Calculated properties

| formula | case | method | remark | result |
|---|---|---|---|---|
| amorphous In-Ga-Zn-O (In:Ga:Zn = 2:3:1) | O atom (neighbours Ga at 1.82 Å (which has 4 O), Ga at 1.93 Å (5 O), In at 2.19 Å (5 O), Zn at 2.31 Å (5 O); 2.58 Å from the defect) at an O vacancy (charge +2; the missing O was bonded to 2 In, 1 Ga and 1 Zn; nearest metals In at 2.3 Å, Zn at 2.3 Å, In at 2.9 Å, Ga at 2.9 Å and Ga at 3.4 Å) | LAK on r²SCAN geometries | such values missed their lab check; a learned potential made the glass | oxygen-17 quadrupolar coupling C_Q -2.89 MHz; η (EFG) 0.68 |
| amorphous InGaO_x (In/Ga = 1/1) | O atom (bonded to 1 In and 2 Ga at 1.82 to 2.11 Å) (the higher in coupling of 2 such), melt-quench model no. 7, without defects | HSE06 on r²SCAN geometries | such values missed their lab check; a learned potential made the glass | oxygen-17 quadrupolar coupling C_Q 5.85 MHz |